First-principles data

amorphous LaAlO₃ network, reaction Al-O + H2S → Al-SH + H-O of one molecule with one Al-O bond, at one 1.73 Å bond picked for a low transition state, with the attacked Al bonded to 4 O, and the leaving O to 2 Al and 1 La at angles of 114° and 138° to the bond / r²SCAN on r²SCAN+rVV10 geometries (remark: barely checked against measurements; a learned potential made the glass; other bonds change too; probably about 0.2 eV too low, to judge by coupled cluster on molecules; the search is unsure in glasses with a metal; the attacked bond doesn't fully break; includes a lasting rearrangement of the glass) / transition-state energy (relative to the free gas and the empty glass) 1.49 eV
RuAl(110)/Pca2_1-Hf₀.₅Zr₀.₅O₂(001)/RuAl(110) heterostructure under short-circuit boundary conditions, 8 cation planes thick, ordered alloy, CsCl-type RuAl strained to fit the film, abrupt single-domain model, polarization counted from cubic fluorite, with 1 O removed for each outermost cation at its top interface, polarized away from the top interface, planes counted from the interface that the polarization points away from / r²SCAN+rVV10 (remark: not checked against measurements) / density of states at the Fermi level in cation plane 1 0.12 per eV per cation / density of states at the Fermi level in cation plane 2 0.0062 per eV per cation / density of states at the Fermi level in cation plane 3 0.00049 per eV per cation / density of states at the Fermi level in cation plane 4 3.3e-05 per eV per cation / density of states at the Fermi level in cation plane 5 4.3e-05 per eV per cation / density of states at the Fermi level in cation plane 6 0.00048 per eV per cation
gas-phase abstraction Ru(MeCp)2 + OH → Ru(cyclo[C(CH2)CHCHCHCH])(MeCp) + H2O / ωB97M-V//ωB97X-D3(BJ) / Eckart tunneling factor at the highest transition state (100 °C) 1 / Eckart tunneling factor at the highest transition state (200 °C) 1 / Eckart tunneling factor at the highest transition state (300 °C) 1 / Eckart tunneling factor at the highest transition state (400 °C) 1
TS1 for aqueous HF₂⁻/NH₄⁺ cleavage of the Si-N bond in the silicon nitride cluster Si(NH₂)(OH)₂-NHSiH₃, 3 further explicit waters, etchant at 1 mol/L, its parts already together, associative path; at this point: Si-F forms / ωB97M-V/SMD//B3LYP-D4 / Si-N Wiberg bond order (bond to the leaving group) 0.80 / intrinsic atomic orbital charge on the central Si 1.87 e / intrinsic atomic orbital charge on the leaving N -1.20 e / Si-F Wiberg bond order (forming bond) 0.08
clean tetragonal W₂N(001) with the β-Mo₂N structure, ordered monolayer of the carboxylic acid C9H18O2 (R-COOH → RCOO* + ½ H2, R = octyl) / optB88-vdW on rev-vdW-DF2 geometries (remark: not checked against measurements; the uncoated surface has a lower, rebuilt form; a small difference, which magnifies errors) / reaction energy per added molecule (on going from 3.64 to 5.46 per nm², negative if favourable) -4.2 eV
ferroelectric Pca2_1 Hf₀.₅Zr₀.₅O₂(001) film sandwiched between Ti-terminated TiN(111) electrodes under short-circuit conditions, 8 cation planes thick, ordered alloy, rock-salt TiN strained to fit the film, abrupt single-domain model, polarization counted from cubic fluorite, with 1/2 O removed and 1/2 F added for each outermost cation at its top interface, at the bottom electrode / LDA on r²SCAN+rVV10 geometries (remark: the same calculation in r2SCAN+rVV10 missed its lab check; includes any change in the interface's bonding) / change in the electron barrier on polarization switching (pointing away from the electrode minus toward it) 0.41 eV
atomic N on the stepped (10-15) facet of Ru, 1.0 N atoms/nm², most stable site / rev-vdW-DF2 / vibrational frequency of N in the fixed host (lowest of three modes) 478 cm⁻¹ / vibrational frequency of N in the fixed host (middle of three modes) 488 cm⁻¹ / vibrational frequency of N in the fixed host (highest of three modes) 534 cm⁻¹
H diffusion along the Σ11 (332)[1-10] symmetric tilt grain boundary in bcc Mo / DFT (r2SCAN) (remark: this method missed its lab check) / activation energy including any defect formation (along [1-10]) 0.77 eV / activation energy including any defect formation (along [11-3]) 0.28 eV / activation energy in the easiest direction minus the bulk's 0.10 eV / activation energy in the easiest direction minus the bulk's, plus the segregation energy -0.72 eV
single Sb adatom at an A step (with a square microfacet) of Ni(111) / transition-state theory on RPBE (remark: the same calculation in r2SCAN+rVV10 missed its lab check on barriers; the prefactor is assumed, and may be tenfold off) / rate per path of descending the step by exchange (25 °C) 3.4e+06 s⁻¹ / rate per path of descending the step by exchange (100 °C) 4.6e+07 s⁻¹ / rate per path of descending the step by exchange (250 °C) 9.3e+08 s⁻¹ / rate per path of descending the step by exchange (400 °C) 4.9e+09 s⁻¹
oxidation of the Ge–H bond of GeH₃-H in aqueous H₂O₂/HF solution, 3 further explicit waters, etchant at 1 mol/L, its parts already together, one-step oxidation / ωB97M-V/C-PCM//B3LYP-D4 (remark: this method missed its lab check) / Gibbs energy of the reactant complex relative to the separated reactants (25 °C) 35.7 kJ/mol / Gibbs energy of the product complex relative to the separated reactants (25 °C) -342.7 kJ/mol
Ge(111), with one H on each top Ge atom, etch step (*Ge)GeH2F + H2O(g) → *GeH + GeH2F(OH)(g) (H2O breaking the last Ge-Ge back bond), 1.25 nm² cell / HSE06-D3(BJ)//r²SCAN+rVV10 (remark: its k-points omit Γ, so the gap may be too wide) / lowest unoccupied level of the slab (after the step, with any gaseous product gone, relative to vacuum) -3.06 eV
α-cristobalite SiO2(101) with 4.9 single silanols per nm², reaction In-O-H* + GaMe3 → In-O-GaMe2* + CH4 (next cycle's ligand exchange; following O-H* + InMe3 → O-InMe2* + CH4 and then O-InMe2* + H2O → O-InMe(OH)* + CH4 and then O-InMe(OH)* + H2O → O-In(OH)2* + CH4; the grafted In is bonded to one O and one OH of the surface), 1.63 nm² cell / HSE06-D3(BJ)//r²SCAN+rVV10 (remark: r2SCAN+rVV10 missed its lab check on barriers; a barrierless path may exist; a higher saddle may lie on the way; the saddle covers only a later part of the step; the starting surface has a lower form) / activation barrier (from the start of the path) 1.75 eV / transition-state energy (relative to the separated reactants) -0.28 eV